ωB97M-V//ωB97X-D3(BJ) predicts that the EI fragmentation Mo(CO)(PH3) + e⁻ → [PH3]⁺ + Mo(CO) + 2e⁻ (gas phase) (remark: not checked against measurements; a ground state's spin is unsure; the neutral has a lower form) has a thermochemical threshold energy at 0 K of 10.87 eV.
r²SCAN-D4//ωB97X-D3(BJ) gives the gas-phase dissociative electron attachment e⁻ + HfCp2(OH)2 → HfCp(OH)2 + Cp⁻ (remark: not checked against measurements) a thermochemical threshold energy at 0 K of 1.82 eV.
ωB97M-V//ωB97X-D3(BJ) gives the gas-phase dissociative electron attachment e⁻ + MgMe(NH2) → MgMe + NH2⁻ (remark: not checked against measurements) a thermochemical threshold energy at 0 K of 3.00 eV.
CCSD(T)//ωB97X-D3(BJ) gives Si(SH)3⁻ formation through loss of neutral SH in DEA to gaseous Si(SH)4 (remark: not checked against measurements) a thermochemical threshold energy at 0 K of 1.37 eV.
ωB97M-V//ωB97X-D3(BJ) gives the gas-phase dissociative electron attachment e⁻ + RhMe2 → RhMe⁻ + CH3 (remark: not checked against measurements) a thermochemical threshold energy at 0 K of 1.52 eV.
r²SCAN-D4//ωB97X-D3(BJ) predicts that the electron-induced ion-pair dissociation of gaseous AlCl(NiPr2) into the AlCl⁻ anion and a rearranged NiPr2⁺ cation (remark: not checked against measurements) has a thermochemical threshold energy at 0 K of 6.89 eV.
PBE0-D3(BJ)//ωB97X-D3(BJ) predicts that the EI fragmentation TaF5(C2H4) + e⁻ → [C2H4]⁺ + TaF5 + 2e⁻ (gas phase) (remark: not checked against measurements) has a thermochemical threshold energy at 0 K of 10.61 eV.
B2GP-PLYP-D3(BJ)//ωB97X-D3(BJ) gives the gas-phase ion-pair formation e⁻ + GeMe2Cl2 → GeMe2Cl⁺ + Cl⁻ + e⁻ (remark: not checked against measurements) a thermochemical threshold energy at 0 K of 7.64 eV.
ωB97M-V//ωB97X-D3(BJ) gives the gas-phase reaction e + TaO2F → TaO2 + F⁺ + 2e (remark: not checked against measurements) a thermochemical threshold energy at 0 K of 23.48 eV.
ωB97M-V//ωB97X-D3(BJ) predicts that the gas-phase dissociative ionization e⁻ + TeH(NHMe) → TeH + NHMe⁺ (rearranged) + 2 e⁻ (remark: not checked against measurements) has a thermochemical threshold energy at 0 K of 7.78 eV.
PBE0-D3(BJ)//ωB97X-D3(BJ) gives the gas-phase ion-pair formation e⁻ + Ta(NtBu)H → Ta(NtBu)⁺ + H⁻ + e⁻ (remark: not checked against measurements; a ground state's spin is unsure; lacks the spin-orbit correction) a thermochemical threshold energy at 0 K of 8.76 eV.
PBE0-D3(BJ)//ωB97X-D3(BJ) predicts that the gas-phase ion-pair formation e⁻ + SCl → S⁺ + Cl⁻ + e⁻ (remark: not checked against measurements) has a thermochemical threshold energy at 0 K of 9.92 eV.
r²SCAN-D4//ωB97X-D3(BJ) predicts that dissociative electron capture by gaseous CH2(SiH3)2 to give SiH3CHSiH3⁻ and atomic hydrogen (parent molecule: 1,3-disilapropane) (remark: not checked against measurements) has a thermochemical threshold energy at 0 K of 2.29 eV.
B2GP-PLYP-D3(BJ)//ωB97X-D3(BJ) gives the gas-phase ion-pair formation e⁻ + CF3CH=CHCF3 → CF3CHCH⁻ + CF3⁺ + e⁻ (parent molecule: (E)-1,1,1,4,4,4-hexafluoro-2-butene) (remark: not checked against measurements) a thermochemical threshold energy at 0 K of 12.09 eV.
PBE0-D3(BJ)//ωB97X-D3(BJ) predicts that the gas-phase ion-pair formation e⁻ + GaH2(NEt2) → GaH2⁻ + NEt2⁺ (rearranged) + e⁻ (remark: not checked against measurements) has a thermochemical threshold energy at 0 K of 7.29 eV.
ωB97M-V//ωB97X-D3(BJ) gives the gas-phase dissociative ionization e⁻ + BiF2 → BiF⁺ + F + 2 e⁻ (remark: not checked against measurements) a thermochemical threshold energy at 0 K of 12.15 eV.
PBE0-D3(BJ)//ωB97X-D3(BJ) gives the loss of F⁻ from TaHF on gas-phase electron attachment to leave neutral TaH (remark: not checked against measurements; includes a large, rough spin-orbit shift; a ground state's spin is unsure) a thermochemical threshold energy at 0 K of 3.26 eV.
PBE0-D3(BJ)//ωB97X-D3(BJ) predicts that the gas-phase dissociative ionization e⁻ + SiF3(hfac) → SiF3 + hfac⁺ (rearranged) + 2 e⁻ (hfac: hexafluoroacetylacetonato) (remark: not checked against measurements) has a thermochemical threshold energy at 0 K of 14.49 eV.
r²SCAN-D4//ωB97X-D3(BJ) gives the gas-phase dissociative ionization e⁻ + YOCl → YO⁺ + Cl + 2 e⁻ (remark: not checked against measurements) a thermochemical threshold energy at 0 K of 10.81 eV.
CCSD(T)//ωB97X-D3(BJ) gives the gas-phase ion-pair formation e⁻ + COBr2 → CBr2⁺ + O⁻ + e⁻ (remark: not checked against measurements) a thermochemical threshold energy at 0 K of 14.62 eV.
PBE0-D3(BJ)//ωB97X-D3(BJ) gives dissociative electron ionisation of isolated SiCl3(O2CH) (products: SiCl3, rearranged O2CH⁺, 2 e⁻) (remark: not checked against measurements) a thermochemical threshold energy at 0 K of 12.37 eV.
PBE0-D3(BJ)//ωB97X-D3(BJ) gives the gas-phase dissociative ionization e⁻ + SbMe2(SMe) → SbMe2⁺ + SMe + 2 e⁻ (remark: not checked against measurements) a thermochemical threshold energy at 0 K of 10.04 eV.
CCSD(T)//ωB97X-D3(BJ) predicts that gas-phase F⁺ formation via e⁻ + NiF → Ni + F⁺ + 2e⁻ (remark: not checked against measurements) has a thermochemical threshold energy at 0 K of 21.80 eV.
PBE0-D3(BJ)//ωB97X-D3(BJ) gives the gas-phase dissociative ionization e⁻ + CuCp(PMe3) → Cu(PMe3)⁺ + Cp + 2 e⁻ (remark: not checked against measurements) a thermochemical threshold energy at 0 K of 8.68 eV.
ωB97M-V//ωB97X-D3(BJ) gives the gas-phase dissociative ionization e⁻ + Hf(MeCp) → Hf⁺ + MeCp + 2 e⁻ (remark: not checked against measurements; spin-contaminated; an atom's spin-orbit lowering may be too small) a thermochemical threshold energy at 0 K of 10.60 eV.
PBE0-D3(BJ)//ωB97X-D3(BJ) gives the gas-phase dissociative ionization e⁻ + TaCl4(acac) → TaCl3(acac)⁺ + Cl + 2 e⁻ (acac: acetylacetonato) (remark: not checked against measurements) a thermochemical threshold energy at 0 K of 9.92 eV.
r²SCAN-D4//ωB97X-D3(BJ) predicts that dissociative ionization of gaseous GaH2(AsH3) to GaH2⁺ + AsH3 + 2e⁻ by electron impact (remark: not checked against measurements) has a thermochemical threshold energy at 0 K of 7.60 eV.
B2GP-PLYP-D3(BJ)//ωB97X-D3(BJ) gives the gas-phase dissociative ionization e⁻ + SiMeF2 → SiF2 + CH3⁺ + 2 e⁻ (remark: not checked against measurements) a thermochemical threshold energy at 0 K of 11.57 eV.
r²SCAN-D4//ωB97X-D3(BJ) predicts that the gas-phase dissociative ionization e⁻ + SiClI2 → SiI2 + Cl⁺ + 2 e⁻ (remark: not checked against measurements) has a thermochemical threshold energy at 0 K of 16.22 eV.
ωB97M-V//ωB97X-D3(BJ) predicts that the gas-phase reaction e + RuCl2 → RuCl + Cl⁺ + 2e (remark: not checked against measurements) has a thermochemical threshold energy at 0 K of 16.80 eV.
B2GP-PLYP-D3(BJ)//ωB97X-D3(BJ) predicts that the gas-phase ion-pair formation e⁻ + In(NMe3) → In⁻ + NMe3⁺ + e⁻ (remark: not checked against measurements; an atom's spin-orbit lowering may be too small) has a thermochemical threshold energy at 0 K of 7.93 eV.
CCSD(T)//ωB97X-D3(BJ) predicts that the gas-phase dissociative ionization e⁻ + VOCl2 → VOCl⁺ + Cl + 2 e⁻ (remark: not checked against measurements; some of this molecule's thresholds have a large triples correction) has a thermochemical threshold energy at 0 K of 12.91 eV.